At the HSE06 level, the point defect V$_{Y}^{×}$ in LaYSbTe (space group R3m, No. 160) (28-site supercell) shows a density of states within about 0.4 eV of the Fermi level of 0.293 states/eV per atom. At the HSE06+D3(BJ) level, the point defect Br$_{S}$ (site 1 of 2) in SnPtS$_2$Te$_2$ (space group P3m1, No. 156) (substitution level 1/8) shows a density of states within about 0.4 eV of the Fermi level of 0.283 states/eV per atom. At the HSE06 level, the point defect V$_{Ba}^{×}$ (next to 4 Au and 3 Cu) in Ba$_2$AuCu (space group Pmc2$_1$, No. 26) (32-site supercell) shows a density of states within about 0.4 eV of the Fermi level of 0.553 states/eV per atom. At the mBEEF level, Zn3Al2Sn3N8 (space group Pm) shows a density of states within about 0.4 eV of the Fermi level of 0.106 states/eV per atom.